## hexagonal In3Y5 in P6_3/mcm
PBE results
formation enthalpy: -0.4 eV atom⁻¹